With r²SCAN+rVV10, we obtain for C10H10Cl2N2OS [P-1] an electron density of states mass of 7.2 m_e, an effective density of conduction states at 300 K of 4.9e+20 per cm³, a distance to the next conduction band of 0.08 eV, a hole mass of 25 m_e, a hole density of states mass of 15 m_e and an effective density of valence states at 300 K of 1.5e+21 per cm³.

Calculations on CeS4SmTl2 [No. 10] with r²SCAN+rVV10 yield a formation energy of -1.69 eV per atom.

With DFT (r2SCAN), we obtain for Fe2PSn [No. 59] a states at Fermi level with spin-orbit coupling of 0.48 per eV per atom.

Calculations on AgPt7 [No. 225] with DFT (r2SCAN) yield an absorption of a small sphere in water (400 to 700 nm) of 13 μm²/μm³ and an absorption of a small sphere in water (700 to 1350 nm) of 2.0 μm²/μm³.

Calculations on AlCo4CuSe8 [No. 216] with r²SCAN with spin–orbit coupling yield a valence split off energy of 0.38 eV, a valence spin splitting of 0.00 meV and a conduction spin splitting of 0.00 meV.

With hybrid DFT (HSE06), we obtain for FMo2O3 [No. 63] a calculated gap of one spin of 4.77 eV.

Calculations on BiFe3Y3 [No. 176] with DFT (r2SCAN) yield a quadrupole coupling size (Bi) of 335 MHz and a highest NQR line (Bi) of 55.8 MHz.

With DFT (r2SCAN), we obtain for Mg2Zn17 [No. 166] an interband ε2 (0.5 eV) of 189, an interband ε2 (0.75 eV) of 99, an interband ε2 (1 eV) of 62, an interband ε2 (1.25 eV) of 45, an interband ε2 (1.5 eV) of 46 and an interband ε2 (2 eV) of 33.

Calculations on Ca2IKO6 [No. 31] with DFT (r2SCAN) yield a field gradient Vzz (K) of -5.83 ×10²¹ V/m², a field gradient's asymmetry (K) of 0.06, a quadrupole coupling size (K) of 8.50 MHz, a highest NQR line (K) of 4.25 MHz, a field gradient Vzz (Ca) of -2.30 ×10²¹ V/m² and a field gradient's asymmetry (Ca) of 0.70.

Calculations on Ga3NO3 [No. 174] with DFT (r2SCAN) yield an electron effective mass of 0.27 electron masses.

With r²SCAN+rVV10, we obtain for C12H18CdN10O10P2 [No. 2] a calculated least direct gap of 3.38 eV.

Calculations on AgBr6Fr2La [No. 225] with r²SCAN+rVV10 yield an electrons per atom (filled shells, Ag 4d) of 9.9, a band centre from the valence band top (filled shells, Ag 4d) of -1.93 eV, an electrons per atom (filled shells, La 5d) of 1.7, an electrons per atom (filled shells, La 4f) of 0.2, a band centre from the valence band top (filled shells, La 4f) of -1.33 eV and an electrons per atom (filled shells, Br 4p) of 5.5.